Co2Sn3 (P-4c2) by SCAN (remark: doubtful: it includes the strain energy of another functional's geometry) -> formation energy 0.14 eV per atom
hafnium tantalum phosphide Hf3TaP4 (P3m1) by PET-OMAD-S (machine-learned potential) -> volume 17.1 Å³ per atom
MoNi3 intermetallic (P63/mmc) by DFT-HSE06 -> formation energy 0.16 eV per atom
LaY3Ag2 intermetallic (P4/mmm), +3.6% uniaxial strain along [110] by SevenNet-l3i5 (machine-learned potential) -> energy relative to the unstrained cell 5.005 meV/atom, uniaxial stress, positive in tension 1.595 GPa
As2 Fe3 O8 (P-1), -2% biaxial strain in the (001) plane by PBEsol+DMFT -> largest lasting moment of a d shell in the paramagnet 3.866 μB, largest instantaneous moment of a d shell 3.884 μB
melilite-type Sr2MnGe2OS6, no spin by HISS (remark: doubtful: it includes the strain energy of another functional's geometry) -> energy relative to the ferromagnetic start 4938 meV per Mn atom
IrCu4Ag4 intermetallic (I4/mmm) by rev-vdW-DF2 -> density of states within about 0.2 eV of the Fermi level 0.395 states/eV per atom
Al1 Mn5 Si2 (I4/mmm) by MACE-MPA-0 (machine-learned potential) -> bulk modulus 143 GPa
Nb4CrFeB4 (P4/m) by PBEsol+SOC -> net magnetic moment 0.16 μB per atom
Al1 As1 Ga1 N1 (Pmm2) by SCAN+rVV10 -> density of states within about 0.4 eV of the Fermi level 0.115 states/eV per atom
InAl5P3Sb3 (P3m1) by PET-OMat-S (machine-learned potential) -> formation energy -0.25 eV per atom
ordered PbSnMg0.5Cd0.5Te3 (C2) by optB88-vdW -> density of states within about 0.4 eV of the Fermi level 0.139 states/eV per atom
Mn5Fe4Rh intermetallic (P4/mmm) by DFT-PBEsol -> density of states within about 0.2 eV of the Fermi level 1.119 states/eV per atom, spin polarisation near the Fermi level 59.90 %, largest spin moment on one atom 2.619 μB, magnetocrystalline anisotropy (positive for an easy axis) 0.010 meV/atom, magnetocrystalline anisotropy per volume (positive for an easy axis) 0.147 MJ/m³, orbital moment of the most magnetic element 0.015 μB
cesium gold selenide CsAuSe2 (P4/mbm), at 0.5 GPa by DFT-r2SCAN -> hole mass (harmonic mean over directions) 1.054 m_e
Nb3VO8 (Pmmm) by DFT-PBEsol -> density of states within about 0.4 eV of the Fermi level 0.502 states/eV per atom, spin polarisation near the Fermi level 38.71 %, largest spin moment on one atom 1.630 μB
calcium manganese oxide CaMn2O5 (Pmmn), +3% uniaxial strain along [001] by AM05 -> theoretical band gap 0.26 eV